First-principles data

Si(100)-(2×1) surface with every surface dimer terminated by one Cl per atom, etch step (*Si)2(*SiCl)Si• + HBr(g) → (*Si)2(*SiCl)SiBr + H(g) (the dangling bond taking Br from HBr), A = 1.18 nm² per surface cell by transition-state theory on HSE06-D3(BJ)//r²SCAN+rVV10 with a ωB97M-V cluster correction (remark: r2SCAN+rVV10 missed its lab check on barriers; semilocal DFT tends to lower or remove radicals' barriers) -> log10 of the pseudo-first-order rate constant in s⁻¹ per free site, from the gas at 1 Torr and 25 °C -3.6, log10 of the pseudo-first-order rate constant in s⁻¹ per free site, from the gas at 1 Torr and 250 °C -0.3, log10 of the pseudo-first-order rate constant in s⁻¹ per free site, from the gas at 1 Torr and 600 °C 1.6, log10 of the kinetic constant in s⁻¹ for the adsorbed molecule passing over the barrier at 25 °C 1.5, log10 of the kinetic constant in s⁻¹ for the adsorbed molecule passing over the barrier at 250 °C 6.5, log10 of the kinetic constant in s⁻¹ for the adsorbed molecule passing over the barrier at 600 °C 9.2
clean Si(001)-(2×1) with the top three layers replaced by Ge, reaction PH3(g) → PH2* + H* (dissociative adsorption) at the two atoms of one dimer (bare Ge and bare Ge), lateral cell area of 2.36 nm² by transition-state theory on rev-vdW-DF2//r²SCAN+rVV10 (remark: r2SCAN+rVV10 missed its lab check on barriers) -> lg(r/s⁻¹) per free surface site, gas → TS, 1 Torr, 400 °C 1.0, lg(r/s⁻¹) per free surface site, gas → TS, 1 Torr, 600 °C 1.4, lg(r/s⁻¹) per free surface site, gas → TS, 1 Torr, 800 °C 1.6, lg(r/s⁻¹) per free surface site, gas → TS, 1 Torr, 1000 °C 1.8, log10[k(400 °C)/s⁻¹], starting from the adsorbed state 5.7, log10[k(600 °C)/s⁻¹], starting from the adsorbed state 7.2
a-SiO2 slab carrying 1.4 free OH per nm² of surface, etch step (*O)3Si(OH) + HF(g) → (*O)3SiF + H2O(g) (HF replacing OH), Si site with initial Si-O bond lengths of 1.62, 1.63, 1.65 and 1.66 Å, cleavage of the 1.62 Å bond, 1.45 nm² surface cell by transition-state theory on rev-vdW-DF2//r²SCAN+rVV10 (remark: r2SCAN+rVV10 missed its lab check on barriers; one patch of a glass that a learned potential made; one site of one small amorphous model; the surface is metastable, as it has a lower form) -> common logarithm of the rate in s⁻¹ per empty site for crossing the barrier from the gas at 1 Torr and 25 °C -6.2, common logarithm of the rate in s⁻¹ per empty site for crossing the barrier from the gas at 1 Torr and 250 °C -2.6, common logarithm of the rate in s⁻¹ per empty site for crossing the barrier from the gas at 1 Torr and 600 °C -0.6, log base 10 of the per-second reaction rate constant of the adsorbed species at 25 °C -3.2, log base 10 of the per-second reaction rate constant of the adsorbed species at 250 °C 3.1, log base 10 of the per-second reaction rate constant of the adsorbed species at 600 °C 6.5
(110) surface of germanium with every outermost atom terminated by a single hydrogen atom, etch step (*Ge)(*GeH)2GeH + H2(g) → (*Ge)(*GeH)GeH2 + *GeH2 (H2 breaking the Ge-Ge chain bond), 1.36 nm² slab model by transition-state theory on RPBE//r²SCAN+rVV10 (remark: r2SCAN+rVV10 missed its lab check on barriers) -> common logarithm of the rate in s⁻¹ per empty site for crossing the barrier from the gas at 1 Torr and 25 °C -44.9, common logarithm of the rate in s⁻¹ per empty site for crossing the barrier from the gas at 1 Torr and 250 °C -23.5, common logarithm of the rate in s⁻¹ per empty site for crossing the barrier from the gas at 1 Torr and 600 °C -12.0
β-Si3N4(0001) at surface densities of 6.0 F nm⁻² and 6.0 NH nm⁻², etch step (*N)2(*NH)SiF + HCl(g) → (*N)2SiClF···*NH2 (HCl adding across the Si-N back bond (to *NH)), 1.50 nm² slab model by transition-state theory on HSE06-D3(BJ)//r²SCAN+rVV10 with a CCSD(T) cluster correction (remark: r2SCAN+rVV10 missed its lab check on barriers) -> common logarithm of the rate in s⁻¹ per empty site for crossing the barrier from the gas at 1 Torr and 25 °C -20.5, common logarithm of the rate in s⁻¹ per empty site for crossing the barrier from the gas at 1 Torr and 250 °C -10.8, common logarithm of the rate in s⁻¹ per empty site for crossing the barrier from the gas at 1 Torr and 600 °C -5.6, log base 10 of the per-second reaction rate constant of the adsorbed species at 25 °C -15.2, log base 10 of the per-second reaction rate constant of the adsorbed species at 250 °C -4.0